compound & symmetry & functional & volume per atom [Å3/atom] \\
\hline
Ni7O8 & Fm-3m & r2SCAN+U & 10 \\
orthorhombic Li$_4$BeAl$_6$SiO$_8$N$_4$ & Pmn2$_1$, no. 31 & r2SCAN+rVV10 & 10 \\
hexagonal KHf$_5$Ta$_2$N$_8$ & P$\bar{6}$m2, no. 187 & r2SCAN meta-GGA & 12 \\
monoclinic YHfTaO$_6$ & P2$_1$/c, no. 14 & r2SCAN meta-GGA & 12 \\